Computed values

r²SCAN gives hexagonal Ba3LaRu2O9 (P6_3/mmc, hexagonal) a formation energy per atom of -2.46 eV atom⁻¹.

r2SCAN+U predicts that rock-salt manganese(II) oxide (Fm-3m, cubic) has an OER overpotential of 0.79 V, a reaction free energy of the OH* → O* step of 2.02 eV, a ΔG_OH* of 0.83 eV and an absolute deviation of ΔG_O − ΔG_OH from 1.6 eV of 0.42 eV.

r²SCAN gives monoclinic CsLa8Zn4Ge3AsO9 (P2_1/m, monoclinic) a rigidity modulus of 42 GPa and a Young's modulus of elasticity of 108 GPa.

r2SCAN+rVV10 gives tetragonal ordered Sn0.2Ge0.8(112) (I4_1/a, tetragonal) a surface energy γ of 1.13 J/m^2.

r²SCAN predicts that tetragonal Zr2Co5AlB2(210) (P4/mbm, tetragonal) has a surface energy γ of 2.71 J/m^2.

RPBE gives the (130) surface of SrNd2O4 (Cmcm) a RPBE adsorption energy of C of 4.54 eV.

r²SCAN predicts that CuBeAlO3 (R-3m) has a V/N of 8.8 Å3/atom.

the study of a defect (r2SCAN+rVV10, against HSE06's band edges) gives Sb on Te's site in MgBeTe2 (Pna21) a ΔHf of the defect at EF = E_VBM + Eg/2 in its most favorable growth limit of 0.60 eV.

r²SCAN predicts that cubic Mn2Co3IrSi2 (Pn-3m, cubic) has a formation energy per atom of -0.49 eV atom⁻¹.

r²SCAN gives Mg4Ta6GeC8 (P2/m) a net magnetization of 0.00 μ_B/atom.

r²SCAN predicts that orthorhombic Mn5Co2N (Cmmm, orthorhombic) has a V/N of 11.9 Å3/atom.

r²SCAN predicts that hexagonal Zr5InBi3 (P6_3/mcm, hexagonal) has a formation energy per atom of -0.48 eV atom⁻¹.

r2SCAN+U predicts that tetragonal Ba18NiHf8O36 (I4/mmm, tetragonal) has a ρ_calc of 7.27 g/cm3 and an energy relative to competing phases of 12 meV atom⁻¹.

HSE predicts that NaCa3IrO6 (R-3c) has a calculated E_gap of 1.40 eV.

r²SCAN gives hexagonal MgZr3N4 (P6_3/mmc, hexagonal) a calculated E_gap of 0.00 eV.

r2SCANh predicts that monoclinic PbCu16Cd8Si7Te8S24 (Cm, monoclinic) has a ρ_calc of 4.97 g/cm3 and an energy relative to competing phases of 76 meV atom⁻¹.